## MgZn7Se8 (F-43m), Se-site B, ordered-alloy host, Wyckoff position 16e, coordinated by 4 Zn atoms (mean bond length 2.47 Å), elemental reservoirs
DFT-HSE06 results
remark: not checked against measurements
energy of formation for net charge -2 with the electron chemical potential at the VBM: 9.47 eV

## Si(100)-(2×1), with one H on each dimer atom, one impact of a neutral 25 eV Kr atom, incident along the normal, aimed at a point 0.1 Å from the highest Si atom, on a line that passes 0.58 Å from H 1.4 Å above the top and 0.10 Å from Si at the top, slab at 0 K, depths below the host's highest atom, negative above it
r2SCAN molecular dynamics results
remark: one trajectory, not a mean
depth of the projectile at t = 48.9 fs: -1.16 Å
depth of the projectile at t = 66.6 fs: -0.54 Å
depth of the projectile at t = 148 fs: 1.27 Å
depth of the projectile at t = 268.8 fs: 1.01 Å
depth of the projectile at t = 322.9 fs: -0.21 Å
depth of the projectile at t = 395.4 fs: -2.00 Å

## bare monoclinic HfO2(-111), reaction SiMe3(NHSiMe3) → SiMe3* + NHSiMe3* (dissociative adsorption), 1.31 nm² supercell
RPBE//r2SCAN+rVV10 results
remark: r2SCAN+rVV10 missed its lab check on barriers
barrier height ΔE‡ referenced to the adsorbed reactant state: 0.79 eV
ΔE‡ relative to separated reactants: 1.71 eV
reverse activation energy: 1.46 eV
overall activation energy (maximum energy increase from any state to any later state): 1.71 eV

## β-Si3N4(0001) with surface densities of 6.0 nm⁻² for NH2 and 6.0 nm⁻² for NH, band of the Si-N stretch of NH2 bonded to Hf and Si (3 modes per cell) at the reacting site before the step N-H* + N-Hf(NH2)3* → (N)2Hf(NH2)2* + NH3 (earlier: HfCl4 binds at N-H and loses Cl as HCl, then NH3 replaces the grafted group's Cl with NH2, releasing HCl (three times)), cell area 1.5 nm²
DFT-PBEsol results
⟨d⟩ of the stretching bonds: 1.772 Å

## amorphous In-Ga-Zn oxide (In:Ga:Zn = 5:1:6), O atom (bonded to 1 Ga and 2 Zn; 3.64 Å from the defect) at an O vacancy holding two H (charge 0; as one H on metal and a hydroxyl; the missing O was bonded to 2 In and 1 Ga; nearest metals Ga at 1.9 Å, In at 2.3 Å, In at 2.5 Å, Zn at 3.2 Å and Zn at 3.8 Å)
LAK on r2SCAN geometries results
remark: such values missed their lab check; a learned potential made the glass; it may ionize in a larger cell
C_Q(¹⁷O): 2.43 MHz

## an O vacancy near the interface of Al2SiO5 on GaN(0001), 2.4 Å into the amorphous Al2SiO5 from interface 1, the Ga face, (0001), of GaN against Al2SiO5, total charge 0, reaction: Si-Si + H2 → Si-H + H-Si
RPBE + transition-state theory with a kT/h prefactor results
remark: one path at one site in one model; not checked against measurements
log10 of the ZPE-corrected reverse rate constant in s⁻¹ at 125 °C: -12.1
log10 of the ZPE-corrected reverse rate constant in s⁻¹ at 400 °C: -1.6

## HfSiO4 (I41/amd), Al on Si's site next to interstitial H, charge -1, spin 1/2, about C1 symmetry, nucleus: Si with 4 O at 1.63 to 1.64 Å, 1.95 Å from the atom with the most spin
DD-PBE0 on HSE06 geometries results
remark: this charge is never the stable one; the isotropic part lacks core polarization
isotropic hyperfine constant a(²⁹Si): 25.7 MHz
anisotropic ²⁹Si hyperfine constant b (A∥ = a + 2b): -1.58 MHz

## HCOOH* dissociation to CHOH* + O* on (CH3)3CN/Mo(110) with 2.9 (CH3)3CN species/nm², surface cell area 1.75 nm²
harmonic transition-state theory on optB88-vdW//rev-vdW-DF2 results
remark: the same calculation in rev-vdW-DF2 missed its lab check on clean surfaces' barriers
log10 of the forward rate constant in s⁻¹ at 200 °C: 9.8
log10 of the forward rate constant in s⁻¹ at 300 °C: 10.4
log10 of the forward rate constant in s⁻¹ at 400 °C: 10.8
log10(k_rev/s⁻¹) at 300 °C, per site at unit coverages: -3.3

## amorphous oxide of Ga and Zn in the atomic ratio 1:5, O atom (bonded to 1 Ga and 3 Zn; to 1 Ga and 2 Zn without the defect; 3.80 Å from the defect) at interstitial H (charge +1; as a hydroxyl; nearest metals Zn at 2.4 Å, Zn at 2.5 Å, Zn at 2.5 Å, Zn at 2.6 Å and Zn at 2.6 Å)
LAK on r2SCAN geometries results
remark: such values missed their lab check; a learned potential made the glass
C_Q(¹⁷O): 3.56 MHz

## a-SiO2 surface, OH coverage 4.1 nm⁻², reaction O-H* + O-Cu(hfac)* → (O)2Cu* + Hhfac (later ligand exchange; following O-H* + Cu(hfac)2 → O-Cu(hfac)* + Hhfac; the grafted Cu is bonded to one O and one OH of the surface), 1.45 nm² surface cell
r2SCAN+rVV10 results
remark: may be largely strain; one patch of a glass that a learned potential made
ΔZPE of reaction (to separated products): 0.00 eV

## aqueous reaction Si(NHSiH3)(NH2)2-NHSiH3 + H3PO4 + H3O⁺ (Si–N cleavage, silicon nitride cluster model), associative reaction path, 1 M etchant as a preformed complex, 3 added explicit waters
ωB97M-V/SMD//B3LYP-D4 results
remark: this method missed its lab check
Gibbs energy change ΔG for forming the prereaction complex from the separated reactants at 25 °C: -21.8 kJ/mol
relative Gibbs energy of TS1 (Si-O formation, 25 °C, separated reactants taken as zero): -12.2 kJ/mol
G(first intermediate, adduct) − G(separated reactants) at 25 °C: -80.9 kJ/mol
Gibbs energy ΔG of transition state 2 (transfer of hydrogen) relative to the infinitely separated reactants at 25 °C: -49.5 kJ/mol
Gibbs free energy of the second intermediate (adduct) relative to the separated reactants at 25 °C: -64.3 kJ/mol
Gibbs energy ΔG of transition state 3 (hydrogen transfer step) with respect to infinitely separated reactants at 25 °C: -43.1 kJ/mol

## the reaction cyclo[C(CH2CO)CHCHCHCH]* → cyclo[C(CH2C)CHCHCHCH]* + O* on Ir(100)
RPBE//rev-vdW-DF2 results
remark: not checked against measurements
reaction energy for separately adsorbed reactants and products: 0.07 eV

## gas-phase protolysis Pt(CH3)2(cod) + (CH3)3CNH2 → Pt((CH3)3CNH)(CH3)(cod) + CH4, cod: 1,5-cyclooctadiene
ωB97X-D3(BJ) results
length of the first reactant's platinum–carbon bond undergoing reaction: 2.06 Å
Mayer bond order in reactant 1 of the Pt–C bond involved in the reaction: 0.93
first reactant's Hirshfeld charge on platinum: 0.36 e
reacting H-N bond distance in reactant 2: 1.02 Å
H–N Mayer bond order in the second reactant (reacting bond): 0.99

## wet-etch hydrolysis of the Si-O bond of Si(CF3)(OH)2-OSiH3 by water with H3PO4 as helper (cluster stand-in for a low-k film or silane monolayer), explicit solvation by 3 further H2O, 1 mol dm⁻³ etchant, by an associative mechanism
LC-ωPBE-D3(BJ)/SMD//B3LYP-D4 results
remark: this method missed its lab check
Gibbs free energy barrier at 25 °C (largest rise from the reactants or any preceding minimum): 52.8 kJ/mol
log10 of the per-bond transition state theory rate in s⁻¹ at 25 °C in 1 M etchant: 3.5

## the reaction Al(N(CH3)2)2(iPr-amd)* → Al(N(CH3)2)(iPr-amd)* + N(CH3)2* on Al-terminated NiAl(100), iPr-amd: N,N'-diisopropylacetamidinate
harmonic transition-state theory on optB88-vdW//rev-vdW-DF2 results
remark: the same calculation in rev-vdW-DF2 missed its lab check on barriers
log10 of the forward rate constant in s⁻¹ at 200 °C: 9.1
log10 of the forward rate constant in s⁻¹ at 300 °C: 10.1
log10 of the forward rate constant in s⁻¹ at 400 °C: 10.7
log10(k_rev/s⁻¹) at 300 °C, per site at unit coverages: 3.6
log10 of the reactive sticking coefficient at 300 °C: 0.0

## bare, unpassivated (110) In0.5Ga0.5As, C atom (in CH3; bonded to 3 H, and to Ga of the surface) of reacted GaMe3 (split into C2H6Ga (on As) and CH3 (on Ga)), areal coverage of 0.69 per square nanometer
PBEsol ΔSCF on r2SCAN+rVV10 geometries results
remark: not checked against measurements; the alloy is an ordered stand-in; other products may be lower
ΔE_B(C 1s) relative to gas-phase TMGa (C bound to 3 H and Ga): -1.66 eV

## Al(N(CH3)2)3 adsorbed on Al/Sc-terminated Al3Sc(111) precovered with 15.3 Al per nm², surface cell area 2.03 nm²
optB88-vdW//rev-vdW-DF2 results
remark: the same calculation in rev-vdW-DF2 missed its lab check on clean surfaces; the surface itself rearranges
surface binding energy of the adsorbate, E_b (negative if bound): -2.81 eV
shift in adsorption energy vs. the clean surface (positive if weaker): -0.68 eV

## the aqueous cleavage of the Si-C bond of Si(OH)2-CH2 in the ring Si(OH)2CH2(SiH2CH2) (a cluster model of SiC or SiCO) by water, 3 further explicit waters, in pure water, an alternative to the lowest path found, associative path
ωB97M-V/C-PCM//B3LYP-D4 results
remark: this method missed its lab check
Gibbs free energy barrier at 25 °C (largest rise from the reactants or any preceding minimum): 132.6 kJ/mol

## wurtzite AlN, Al-site B paired with N-site O, charge 0, spin 1/2, about Cs symmetry, nucleus: B with 3 N at 1.59 to 1.60 Å and 1 Al at 2.46 Å, part of the defect and with the most spin
DFT-HSE06 results
remark: in a test radical the isotropic part was over 25% off the all-electron value
isotropic hyperfine parameter a for ¹¹B: 111 MHz
b(¹¹B) (A∥ = a + 2b): 33.8 MHz

## transition state 2 for oxidative attack of aqueous ClO⁻ on the Si-Si bond of the Si model cluster Si(SiH3)2F-SiH3, 3 further explicit waters, etchant at 1 mol/L, multistep oxidation; at this point: Si-O forms, Si-Si breaks and O-Cl breaks
ωB97M-V/SMD//B3LYP-D4 results
Wiberg bond order (WBO) of the silicon–silicon bond to the leaving group: 0.73
charge of the central Si in Knizia's intrinsic atomic orbital scheme: 0.67 e
IAO charge on the leaving Si: 0.41 e

## reaction Al(CH3CH(CH2)CH3)(Cp)* → Al(Cp)* + CH3CH(CH2)CH3* on Al-terminated D023-ZrAl3(110)
rev-vdW-DF2 results
remark: this method puts whole depositions too far uphill
reaction energy for separately adsorbed reactants and products: -0.10 eV

## wurtzite ZnO, O-site N, neutral charge state, 1 unpaired electron, defect concentration 1 × 10²⁰ cm⁻³
PBEsol (partly with r2SCAN force constants) + T-matrix and Boltzmann transport results
remark: the same calculation in r2SCAN missed its lab check; leaves out scattering by the defect's spin or reorientation; the change in the bonds probably reaches beyond the atoms calculated; sensitive to a small gap between the defect's levels
lattice thermal conductivity perpendicular to the c axis at 300 K: 40.1 W/(m K)
lattice thermal conductivity along the c axis at 300 K: 44.4 W/(m K)

## diamond (C), Al at a substitutional site paired with Ge at a substitutional site, lowest formation energy configuration for each q
DFT-HSE06 results
relaxation volume of the defect with charge +1, electron chemical potential at the VBM: 17.3 Å³
relaxation volume ΔV_rel of the +1 charge state, Fermi energy at the conduction band edge: 18.1 Å³
dΔE_f/dε for (001) in-plane biaxial strain (positive in tension), q = +1, ε_F = 0 at the VBM: -893 meV/%
strain sensitivity of the defect formation energy under [110] uniaxial tensile stress, signed minimum over orientations (q = +1, Fermi level at VBM): -597 meV/%
max. dE_f/dε over orientations (uniaxial stress ∥ [110], tensile ε > 0, q = +1, E_F = E_VBM): -288 meV/%

## MoSi2 (I4/mmm), cleavage through a sheet of O on Si sites in the (001) plane, C11b structure, 2.44 O per nm² or 1 per 4 primitive cells of the plane, neutral cell, cut between atomic planes 1.33 Å apart, with Si outermost on both sides
PBEsol on rescaled r2SCAN geometries results
remark: not checked against measurements
segregation energy per O atom from the bulk to the relaxed fracture surface (negative for an embrittler): -4.60 eV
relative change in relaxed work of separation with respect to the pure crystal: -34.3 %
relaxed work of separation W_sep (both surfaces combined): 3.47 J/m²

## monoclinic ZrO2, Zr-site Ti paired with an O monovacancy, charge -1, spin 1/2, on the O site with 3 Zr at a mean 2.09 Å, about C1 symmetry, nucleus: O with 2 Zr at 2.03 to 2.12 Å and 1 Ti at 2.04 Å, 2.04 Å from the atom with the most spin
DFT-HSE06 results
isotropic ¹⁷O hyperfine constant A_iso: 6.32 MHz
uniaxial hyperfine constant b of the oxygen-17 nucleus (A∥ = a + 2b): -1.28 MHz
spin density integrated over the atom's Voronoi cell: 0.012 electrons
integrated s spin density inside the atomic PAW sphere: -0.001 electrons
atomic p spin population ρ_p (PAW sphere): -0.006 electrons

## monoclinic Ga2O3, O-site C paired with Ga-site Zn, spin-1/2 center with net charge 0 and roughly C1 symmetry, on the gallium site surrounded by 4 O at 1.84 Å on average and the oxygen site surrounded by 3 Ga at 1.87 Å on average
r2SCAN on HSE06 geometries results
total spin population on the C atoms: 0.64 electrons
total spin population on the Ga atoms: 0.04 electrons
total spin population on the O atoms: 0.22 electrons
total spin population on the Zn atoms: 0.11 electrons

## reaction HfCp(NH)Cl2* → HfCpNCl2* + H* on Hf/N-terminated HfN(100)
RPBE//rev-vdW-DF2 results
remark: the barrier may be too low, as DFT didn't follow the whole path
E_a from the adsorbed reactant: 1.07 eV

## alpha-Ti (P63/mmc), Pd migration by the vacancy mechanism, path: the lowest for long-range travel within one plane, on Ti's site, paired with a vacancy of Ti
DFT-r2SCAN results
remark: a rival form or path lies close; the same calculation in PBEsol missed its lab check
migration volume ΔV_m = ∂E_m/∂P: -0.1 Å³
dE_m/dε for in-plane biaxial strain, (001) plane (ε > 0 in tension): -23 meV/%
smallest signed change in migration barrier per unit tensile strain over all orientations, uniaxial stress along [100]: -31 meV/%
upper limit over orientations of the slope of hopping barrier versus tensile strain, uniaxial loading along [100]: 40 meV/%

## reactant complex of the gas-phase abstraction Al(CH3CH(CH3)O)(CH3)2 + Br → Al(CH3C(CH3)O)(CH3)2 + HBr, S = 1/2
r2SCAN-D4//ωB97X-D3(BJ) results
remark: not checked against measurements
relative enthalpy at 298 K (vs. separated reactants): -153.6 kJ/mol

## amorphous Ta3N5, one He atom, at one cell's bottleneck, in a ring of 4 Ta and 4 N atoms, centred 1.66 Å from the nearest atom of the undisturbed glass, closest contact He to N 1.94 Å
r2SCAN+rVV10 results
remark: not checked against measurements; a learned potential made the glass
permeation activation energy E_P (maximum along the most favorable pathway through the glass, measured from the free gas): 1.95 eV
zero-point energy (ZPE) correction to the energy barrier for permeation: 0.09 eV

## oxygen vacancy in amorphous In–Zn–O (In:Zn = 1:2), Fermi energy at E_C, chemical potential set by ½O2
HISS results
remark: a learned potential made the glass; not checked against measurements
sample-to-sample standard deviation of the lowest-energy-site formation energy, charge state +2: 0.25 eV

## Si dangling bond (backed by three O) with added NH2 near the interface of SiO2 on Si0.5Ge0.5(001) strained to Si, 3.2 angstroms inside the SiO2 (amorphous) from interface 2
DFT-HSE06 results
remark: one site in one model; shallow levels aren't counted; a lower structure may be missing; its depth differs with its charge
stable charge state across the Si0.5Ge0.5 band gap: 0.00 e